Computed values

At the r²SCAN ΔSCF on r²SCAN+rVV10 geometries level, a surface Hf atom (bonded to 6 O; 0.9 Å below the adsorbate-free surface's top heavy atom) beside reacted SiMe3Cl (split into C3H9Si (on O) and Cl (on Hf)) on bare monoclinic HfO2(001) (coverage 0.95 per nm²) (remark: its lab check passed, but had no case like this; the surface is metastable, as it has a lower form; other products may be lower; less sure for a transition metal in a compound) shows a Hf 4f7/2 CLS relative to the substrate component of 0.01 eV, an initial-state Hf 4f7/2 chemical shift referenced to the substrate signal of -0.10 eV and a relaxation contribution to the Hf 4f7/2 chemical shift with respect to the substrate peak of 0.11 eV.